DFT results

Within r²SCAN+rVV10, La-doped anatase TiO<sub>2</sub> with 2 La substituting for Ti and 1 oxygen vacancy per 16 formula units (most stable configuration found, fully relaxed cell, P1 symmetry, ideal anatase axes with a ≤ b) (remark: not checked against measurements; the anatase cell is partly reconstructed; functionals give different space groups) is found to have a unit-cell edge length a of 3.783 Å, a unit-cell edge length b of 3.845 Å, a lattice constant c of 9.714 Å, a cell volume per formula unit of 35.32 Å^3 and a maximum deviation of the cell angles from 90° of 1.1 °.

A Zn atom (bonded to 4 O; 3.86 Å from the defect) at an O vacancy holding one H (charge +1; as H on metal; the missing O was bonded to 4 In; nearest metals In at 2.0 Å, In at 2.3 Å, In at 2.4 Å, In at 2.4 Å and In at 3.4 Å) in amorphous indium gallium zinc oxide with an atomic ratio of In:Ga:Zn = 3:1:2 was studied in HSE06 on r²SCAN geometries (remark: such values missed their lab check; a learned potential made the glass; the structure isn't a minimum in HSE06; includes a lasting rearrangement of the glass), where its ⁶⁷Zn quadrupole coupling C_Q (eQV_zz/h) equals -27.6 MHz.

Within transition-state theory on HSE06-D3(BJ)//r²SCAN+rVV10, H2O adsorbed on a full inhibitor layer of bis(dimethylamino)dimethylsilane (bound by SiMe2(NMe2)2 + H* → SiC4H12N* + C2H7N; 1.8 per nm²) on a-Al<sub>2</sub>O<sub>3</sub> with an OH site density of 7.2 sites/nm² (1.11 nm² periodic slab, gas held at 10 Pa) (remark: r2SCAN+rVV10 missed its lab check on layers' densities and losses; one patch of a glass that a learned potential made; the slab has a lower form) is found to have a log₁₀ of the equilibrium fractional surface coverage of the undissociated molecule at 250 °C, reactions excluded of -6.3.

Within optB88-vdW//r²SCAN+rVV10, the reaction MoCl5 → MoCl5* (between the inhibitors) at a full inhibitor layer of methanethiol (bound by MeSH → CH3S* + ½ H2; 6.2 per nm²), less one molecule per cell, on bare TiN(100) (1.78 nm² cell) (remark: not checked against measurements; the top may be a constrained point on the way into the layer) is found to have a transition-state energy referenced to the reactants at infinite separation of -1.28 eV.

Within ωB97M-V//ωB97X-D3(BJ), the breakup of the free negative ion IrO<sub>2</sub>Br<sub>2</sub>⁻ into IrOBr<sub>2</sub>⁻ and O fragments (remark: not checked against measurements; unsure, as CCSD(T) disagrees) is found to have a ΔE<sub>diss</sub>(0 K) of 4.28 eV.

wurtzite AlN with Ca on 6.25% of the cation sites and compensating vacancies on 2.08% of the N sites (no applied stress, one SQS realization with cell contents Al<sub>45</sub>Ca<sub>3</sub>N<sub>47</sub>) was studied in r2SCAN (remark: not checked against measurements), where its unit-cell edge length a equals 3.152 Å and its c equals 5.005 Å.

The reaction Si-O + HF → Si-F + H-O of one molecule with one Si-O bond in amorphous Zn2SiO4 (at one 1.65 Å bond picked as typical, with the attacked Si bonded to 4 O, and the leaving O to 1 Si and 2 Zn at angles of 117° and 134° to the bond) was studied in rev-vdW-DF2 on r²SCAN+rVV10 geometries (remark: the same calculation in r2SCAN+rVV10 missed its lab check on reaction energies; a learned potential made the glass; other bonds change too; the search is unsure in glasses with a metal), where its energy of the product minus that of the free molecule plus the empty glass equals 0.25 eV.

the Cu_Si defect 2.1 Å beneath the Sc-terminated (010) surface of ScSi (axes c < a < b) was studied in r²SCAN+rVV10 on rescaled rev-vdW-DF2 geometries (remark: the same calculation in rev-vdW-DF2 missed its lab check on pure metals; run without spin, though it may be magnetic; reference state: run without spin, though it may be magnetic), where its energy change on moving the impurity to this site from an equivalent site 5.4 Å below the surface equals -0.21 eV.

the Nb_Li defect at the (11-20) 180° domain wall in R3c LiTaO<sub>3</sub> (Y domain wall, defect in charge state +4 at fractional (0.25, 0.25, 0.25) of the non-polar rhombohedral parent cell, 81 Å² of wall area per defect) was studied in r²SCAN+rVV10 (remark: not checked against measurements), where its intrinsic domain-wall motion barrier (no defect) for the same wall area equals 0.130 eV.

Within BEEF-vdW on rev-vdW-DF2 geometries, an ordered monolayer of the phosphonic acid C10H6F17O3P (R-PO(OH)2 → RPO3H* + ½ H2, R = 1H,1H,2H,2H-perfluorodecyl) on (111) face of bare copper (packing density 3.64 molecules/nm², 2 per supercell) (remark: this kind of calculation missed its lab check; such changes were mostly too negative) is found to have an overlayer-induced change in work function ΔW of 0.67 eV.

Within LDA, polar Pca2₁ Hf<sub>0.5</sub>Zr<sub>0.5</sub>O<sub>2</sub> containing Ca on 3.12% of cation sites together with compensating O-site vacancies on 1.56% of O sites ((111) film, -2% biaxial strain, Zr<sub>16</sub>Hf<sub>15</sub>CaO<sub>63</sub> SQS cell, single domain, axis 1 = long axis, axis 3 ∥ P (fluorite reference)) (remark: not checked against measurements) is found to have a stress-form piezoelectric constant (e33) of -2.09 C/m2, a stress-form piezoelectric constant (e31) of -0.63 C/m2, a stress-form piezoelectric constant (e32) of -1.73 C/m2, a stress-form piezoelectric constant (e15) of -0.03 C/m2 and a stress-form piezoelectric constant (e24) of 0.75 C/m2.

A C atom (bonded to H, N and C, and to Ru of the surface; one of 2 alike) of intact adsorbed imidazole on clean (0001) surface of ruthenium (surface coverage 0.99 nm⁻²) was studied in RPBE ΔSCF on r²SCAN+rVV10 geometries (remark: its lab check passed, but had no case like this), where its carbon 1s electron binding energy below the Fermi level after calibration against a single experimental peak equals 284.92 eV.